Computed values

## adsorbate-free Cu(111) against model SiOCH (methylated a-SiO₂, 2.8 Si-bound CH₃ and 1.4 OH per square nanometre), initial uptake of RuO4 after the inhibitor butanoic acid (100 Pa; a full layer wherever it stays), at 10 Pa precursor
transition-state theory on optB88-vdW//r2SCAN+rVV10 (no better than guessing on published processes) results
remark: r2SCAN+rVV10 missed its lab check on sticking probabilities; first steps on ideal surfaces, not a film's selectivity; one patch of a glass that a learned potential made; the slab may have a lower form; this approach missed its lab check on selectivity; uptake on Cu(111) is rough; uptake on SiOCH may be too low
log10 uptake rate on Cu(111) minus log10 uptake rate on SiOCH at 150 °C: -1.2